Simulation summary

Task: estimate the r2SCAN+rVV10 result for Mg/Mo co-substituted wurtzite GaN with cation-site fractions of 12.5% Mg and 4.17% Mo (fully relaxed, single Ga40Mg6Mo2N48 SQS).
Answer: volume/cation 23.21 Å³, c/a ratio 1.615 and ū (cell-averaged internal parameter) 0.3790

Q: What does r²SCAN give for low-density a-InGaZnO4 (5.53 g/cm³) with interstitial F (net charge -1, twofold-coordinated fluoride, Ga–F = 1.94 Å, In–F = 2.17 Å) (remark: a learned potential made the glass)?
A: The highest harmonic vibrational frequency of the defect atoms (host fixed) is 384 cm^-1 and the Bader charge of that F is -0.79 e.

Q: What does harmonic transition-state theory on optB88-vdW//rev-vdW-DF2 give for the reaction Co(tmeda)Cl2* + Al(C2H5)3* → Co(tmeda)Cl* + Al(C2H5)3Cl* on Al/Co-terminated CoAl(110) (tmeda: tetramethylethylenediamine) (remark: the same calculation in rev-vdW-DF2 missed its lab check on barriers; only an estimate, as no saddle converged)?
A: The log10 of the forward reaction rate per site in s⁻¹ at unit coverages and 200 °C is -0.1, the log10 of the forward reaction rate per site in s⁻¹ at unit coverages and 300 °C is 1.8, the log10 of the forward reaction rate per site in s⁻¹ at unit coverages and 400 °C is 3.1 and the log10 of the backward rate constant in site⁻¹ s⁻¹ at 300 °C and unit coverages is 0.3.

Q: What does PBEsol ΔSCF on r2SCAN+rVV10 geometries give for a P atom (in PH2; bonded to 2 H, and to 2 Ir of the surface) of reacted PH3 (split into PH2 (on Ir) and H (on Ir)) on clean Ir(111) (areal coverage of 0.98 per square nanometer) (remark: its lab check passed, but had no case like this; other products may be lower)?
A: The P 2p3/2 core-level binding energy relative to EF (calibrated against one experimental peak) is 129.96 eV.

Task: estimate the r2SCAN with semicore states result for the amorphous phase of In-Ga-Zn-O with 5:1:3 cation stoichiometry (in the absence of defects) (remark: such values missed their lab check; a learned potential made the glass).
Answer: mean size of the quadrupole coupling C_Q of ⁶⁷Zn (highest of 4 quenched samples) 22.6 MHz, scatter (1σ) of the mean size of the quadrupole coupling C_Q of ⁶⁷Zn (over 4 quenched samples) 1.1 MHz, mean size of the quadrupole coupling C_Q of ⁷¹Ga (mean over 4 quenched samples) 16.5 MHz, mean size of the quadrupole coupling C_Q of ⁷¹Ga (lowest of 4 quenched samples) 15.6 MHz, mean size of the quadrupole coupling C_Q of ⁷¹Ga (highest of 4 quenched samples) 18.2 MHz and scatter (1σ) of the mean size of the quadrupole coupling C_Q of ⁷¹Ga (over 4 quenched samples) 1.2 MHz

Task: estimate the r2SCAN+rVV10 result for ZrO2 (polar orthorhombic, No. 29) doped with Y and Ta on 6.25% and 6.25% of the cation sites respectively ((001) film, -2% biaxial strain, one Zr28Y2Ta2O64 SQS).
Answer: effective coordination number of yttrium 6.8, mean bond length at Y sites 2.242 Å, effective coordination number of zirconium 6.8, mean bond length at Zr sites 2.131 Å, effective coordination number of tantalum 6.7 and mean bond length at Ta sites 2.036 Å

Q: What does r²SCAN give for an O atom (neighbours Ga at 1.88 Å (which has 4 O), Ga at 1.90 Å (5 O), Zn at 2.03 Å (5 O); H at 2.10 Å; 2.1 Å from the defect) at interstitial H (charge 0; as H on metal; nearest metals Zn at 1.7 Å, Ga at 1.9 Å, In at 2.9 Å, Ga at 3.1 Å and In at 3.1 Å) in amorphous phase of In-Ga-Zn-O with 2:2:1 cation stoichiometry (remark: a learned potential made the glass; the structure isn't a minimum in HSE06; this form is never the stable one in HSE06)?
A: The Fermi contact coupling A_iso of ¹⁷O is -51.0 MHz, the principal ¹⁷O hyperfine coupling constant of smallest magnitude is -24.0 MHz, the principal ¹⁷O hyperfine coupling constant of intermediate magnitude is -25.0 MHz and the largest-magnitude principal value of the ¹⁷O hyperfine tensor is -105 MHz.

Q: What does rev-vdW-DF2 give for an ordered monolayer of the carboxylic acid C11H5F17O2 (R-COOH → RCOO* + ½ H2, R = 1H,1H,2H,2H-perfluorodecyl) on clean Ru(0001) (coverage 2.65 molecules nm⁻², 1 per surface cell) (remark: this kind of calculation missed its lab check; such changes were mostly too negative)?
A: The work function change upon coating is -0.59 eV.

Q: What does LDA on r2SCAN+rVV10 geometries give for a short-circuited Ru(0001)/wurtzite AlN(0001)/Ru(0001) capacitor (12 cation planes thick, hcp Ru strained to fit the film, abrupt single-domain model) (remark: the same calculation in HSE06 missed its lab check; sensitive to the k-mesh)?
A: The n-type Schottky barrier with polarisation pointing away from the interface is 2.63 eV, the electron barrier Φe at the interface with positive bound polarization charge is 2.80 eV, the hole injection barrier at the electrode from which the polarization points away is 1.70 eV and the hole Schottky barrier height with polarization pointing toward the interface is 1.53 eV.

Task: estimate the HSE06 ΔSCF on r2SCAN+rVV10 geometries result for a surface Al atom (bonded to F and 3 O; 1.6 Å below the adsorbate-free surface's top heavy atom) beside intact adsorbed HF on amorphous Al2O3 with 7.2 F atoms/nm² (areal coverage of 0.90 per square nanometer) (remark: its lab check passed, but had no case like this; one small patch, and a learned potential made the glass; the surface is metastable, as it has a lower form; at best metastable, as a reacted form is lower; a bond of the surface opens).
Answer: ΔBE(Al 2p3/2) vs. the substrate peak -0.13 eV

Q: What does optB88-vdW//rev-vdW-DF2 give for the reaction TiH(CH3)Cl2* → Ti(CH3)Cl2* + H* on Al-terminated γ-TiAl(110) (remark: the same calculation in rev-vdW-DF2 missed its lab check)?
A: The forward barrier Ea,fwd, referenced to the adsorbed reactant is 0.55 eV.

Task: estimate the GGA-PBEsol result for Y2C3 (space group I-43d) (r2SCAN structure).
Answer: ρ₀ × λ, isotropic constant electron mean free path 49.9 ×10⁻¹⁶ Ω m²

Q: What does r2SCAN-D4//ωB97X-D3(BJ) give for the gas-phase dissociation HfCl3(NMe2) → HfCl2(NMe2) + Cl (remark: not checked against measurements)?
A: The energy required to break the bond at T = 0 K is 5.29 eV.

Task: estimate the transition-state theory on r2SCAN+rVV10 (no better than guessing on published processes) result for the initial uptake of tricarbonyl(trimethylenemethane)ruthenium after the inhibitor acetic acid (100 Pa; a layer with a one-molecule gap in each cell wherever it stays) on disordered RuO2 layer on Ru(0001), with 3.8 OH per nm² (a model of ruthenium's native oxide) versus amorphous SiO2 with 4.1 OH per nm² (precursor partial pressure 10 Pa) (remark: this method missed its lab check on sticking probabilities; first steps on ideal surfaces, not a film's selectivity; one patch of a glass that a learned potential made; the limits are for a further step that takes 1 s or no time; the reference surface relaxed to a lower form; the slab has a lower form; this approach missed its lab check on selectivity; uptake on oxidised Ru is rough).
Answer: lower-bound estimate of the decadic logarithm of the uptake-rate ratio of oxidised Ru to SiO2 at 250 °C 2.5 and upper estimate of the log10 relative uptake rate, surface-oxidized Ru versus SiO2, at 250 °C 4.8

Task: estimate the r2SCAN+rVV10//rev-vdW-DF2 result for the reaction SiHI2* → SiHI* + I* on Ru/Si-terminated CsCl-type RuSi(110) (remark: the same calculation in rev-vdW-DF2 missed its lab check).
Answer: forward barrier Ea,fwd, referenced to the adsorbed reactant 0.38 eV

Q: What does harmonic transition-state theory on RPBE//rev-vdW-DF2 give for the reaction Mo(N(CH3)2)* → Mo* + N(CH3)2* on Si-terminated hexagonal MoSi2(10-11) (remark: the saddle has no imaginary mode on a rigid slab)?
A: The base-10 logarithm of the forward reaction rate constant in s⁻¹ at 200 °C is 0.9, the base-10 logarithm of the forward reaction rate constant in s⁻¹ at 300 °C is 2.8, the base-10 logarithm of the forward reaction rate constant in s⁻¹ at 400 °C is 4.2 and the log10 of the backward rate constant in site⁻¹ s⁻¹ at 300 °C and unit coverages is 10.6.

Q: What does r2SCAN+rVV10 give for BCl3 precursor or reactant on an unpassivated β-Si3N4(0001) surface (coverage 0.67 per nm², reacted: split into BCl2 (on N and Si) and Cl (on Si), 1 B-Cl bond opened) (remark: not checked against measurements; the surface is metastable, as it has a lower form; other products may be lower)?
A: The energy of reactive adsorption from the gas phase, negative for exothermic adsorption is -4.39 eV.

Q: What does optB88-vdW//r2SCAN+rVV10 give for the reaction Mo(PhEt)2 → C16H19Mo* + H* (by C-H scission; Mo(PhEt)2 = bis(ethylbenzene)molybdenum) on clean W(110) (A = 1.13 nm² per cell) (remark: not checked against measurements; a structure isn't fully relaxed)?
A: The energy change of reaction from isolated reactants to adsorbed products is -3.78 eV.

Task: estimate the r2SCAN on r2SCAN+rVV10 geometries result for substitutional Si on the Al site at the 180° domain wall lying in the (11-20) plane of wurtzite AlN (armchair-type IDB, defect with net charge +1e, defect coverage of one per 107 Å², planar wall displacement) (remark: not checked against measurements; uncorrected for its images' field, which can attract the wall).
Answer: activation energy for the domain wall to step through the defect (easier direction) 2.638 eV, activation energy for the domain wall to step through the defect (harder direction) 2.638 eV, overall activation energy for the domain wall to cross the defect, easier direction 2.639 eV and overall migration barrier of the domain wall past the defect in the harder direction 2.639 eV

Task: estimate the scalar-relativistic r2SCAN result for a pair of neutral C and Mg atoms in vacuum (ΔE = E_pair − ΣE_atom, lowest electronic state identified) (remark: not checked against measurements).
Answer: V(r = 0.07 Å) 9407.1 eV, V(r = 0.1 Å) 5601.4 eV, V(r = 0.125 Å) 3932.6 eV, V(r = 0.15 Å) 2896.3 eV, V(r = 0.2 Å) 1750.9 eV and V(r = 0.25 Å) 1165.1 eV

Q: What does GGA-PBEsol give for the band of the skeletal bend at Si bonded to three C and O (mixed with the skeletal bend at In bonded to six O; antisymmetric In-O stretch of O bonded to two In and Si; the higher in wavenumber of 2 such; one mode per cell) at the reacting site after the step O-H* + SiMe3(NMe2) → O-SiMe3* + HNMe2 on hydroxyl-bearing (111) face of In2O3 (bixbyite structure) with 3.4 OH per nm² in bridging sites (in-plane cell area of 1.8 nm²) (remark: not checked against measurements; the product may have lower forms; less sure, as it couples to atoms that were held; rough, from few k-points)?
A: The integrated IR absorption intensity per cell, summed over both in-plane polarisations is 150 km/mol.

Task: estimate the r2SCAN+rVV10 result for MoF6 adsorbed on TiN(111), with a full layer of F in the places of the next N (0.93 nm² cell) (remark: includes a rearrangement of the surface).
Answer: shortest distance from the molecule's F to the surface's Ti 1.90 Å, maximum fractional increase in the molecule's Mo-F bond length upon adsorption 19 % and Bader charge of the adsorbate -1.39 e

Task: estimate the ωB97M-V//ωB97X-D3(BJ) result for the gas-phase EI fragmentation InHBr2 + e⁻ → [InHBr]⁺ + Br + 2e⁻ (remark: not checked against measurements).
Answer: thermodynamic threshold (T = 0 K) 10.59 eV

Q: What does r²SCAN give for an O atom (bonded to 3 In; 2.32 Å from the defect) at interstitial H (charge +1; as a hydroxyl; nearest metals In at 2.8 Å, Ga at 2.9 Å, In at 2.9 Å, In at 3.1 Å and In at 3.1 Å) in a-InGaO (In:Ga = 3:1) (remark: such values missed their lab check; a learned potential made the glass; includes a lasting rearrangement of the glass)?
A: The oxygen-17 quadrupolar coupling C_Q is 5.13 MHz and the EFG tensor asymmetry is 0.80.

Q: What does r2SCAN+rVV10 give for the etch step (*Ge)GeF3 + HF(g) → *GeH + GeF4(g) (HF breaking the last Ge-Ge back bond; once the site has reacted with 2 F2) on F-Ge(100) surface (2×1, 1 F on each dimer atom) (simulation cell of 1.28 nm²)?
A: The difference in outward supercell dipole between the transition state and the starting surface (TS minus surface) is 0.05 e Å, the partial atomic charge (Hirshfeld) of the reacting F in the transition structure is -0.10 e and the partial atomic charge (Hirshfeld) of the reacting H in the transition structure is 0.05 e.

Q: What does PBE0-D3(BJ)/SMD//B3LYP-D4 give for the aqueous-phase reaction between HF and SiH2(GeH3)2 forming SiHF(GeH3)2 and H2 (solutes in molecular (undissociated) form, 1 M in pure water, implicit solvation only) (remark: checked against only a few measurements; the continuum hydrates HF too weakly)?
A: The change in Gibbs energy on reaction at 25 °C is -67.0 kJ mol⁻¹.

Q: What does transition-state theory on rev-vdW-DF2//r2SCAN+rVV10 give for the reaction BH* → B* + H* (decomposition of an adsorbed fragment; the group's H moves to a surface Ge atom that is two bonds from its site) bridging the two atoms of one dimer (Ge and Ge) on otherwise adsorbate-free Si(001)-(2×1) capped by one monolayer of Ge (A = 2.36 nm² per surface cell) (remark: r2SCAN+rVV10 missed its lab check on barriers)?
A: The decadic logarithm of the kinetic constant for passing over the barrier, k in s⁻¹, at 400 °C is 2.6, the decadic logarithm of the kinetic constant for passing over the barrier, k in s⁻¹, at 600 °C is 5.0, the decadic logarithm of the kinetic constant for passing over the barrier, k in s⁻¹, at 800 °C is 6.6 and the decadic logarithm of the kinetic constant for passing over the barrier, k in s⁻¹, at 1000 °C is 7.7.

Q: What does GGA-PBEsol give for anatase TiO2 with 1 Hf for Ti in 8 formula units ((101) film at -2% biaxial strain, space group Cm, the ideal anatase cell's axes) (remark: not checked against measurements; includes local shifts around the defects)?
A: The average Ti polar off-centering along a is 0.022 Å, the average polar displacement of Ti along b is 0.000 Å and the average polar displacement of Ti along c is 0.001 Å.

Task: estimate the PBEsol on rescaled r2SCAN geometries result for a freestanding 1.07-nm-thick (111)-oriented thin film of AlNi (space group Pm-3m, cubic) (13-atomic-layer slab, Al termination on both surfaces, ordered Cl overlayer adsorbed on the upper one at a coverage of 7.1 atoms/nm², 300 K, current ∥ [10-1]) (remark: not checked against measurements).
Answer: Sharvin conductance per unit width 9.45 G₀/nm, specific ballistic conductance Gb/A 0.682 ×10¹⁵ S/m², bulk-normalized ballistic conductance per area 0.661, electrical conductivity normalized to the bulk value for the same constant relaxation time 0.511 and ballistic conductance ratio G/G_clean (same crystallographic direction) 0.997

Task: estimate the r2SCAN+rVV10 result for Dy-doped antipolar orthorhombic Pbca Hf0.5Zr0.5O2 with 12.5% Dy on the cation sites and 3.12% charge-compensating O vacancies on the O sites (fully relaxed, single Hf14Zr14Dy4O62 SQS).
Answer: effective coordination number of oxygen 3.4 and mean bond length at O sites 2.145 Å

Q: What does ωB97M-V//ωB97X-D3(BJ) give for the gas-phase dissociative ionization e⁻ + AsFCl → AsF + Cl⁺ + 2 e⁻ (remark: not checked against measurements)?
A: The thermodynamic threshold (T = 0 K) is 16.31 eV.

Q: What does PBEsol on r2SCAN+rVV10 geometries give for the 8-formula-unit perovskite CaTiO3 cell containing 1 Al and 1 Nb in place of Ti atoms (stress-free P-1 structure, most stable ordering found, pseudocubic frame with a ≤ b ≤ c) (remark: this method missed its lab check)?
A: The ion-clamped dielectric constant in the a direction is 5.88, the optical dielectric constant along the b axis is 5.88 and the optical permittivity ε∞ along c is 5.88.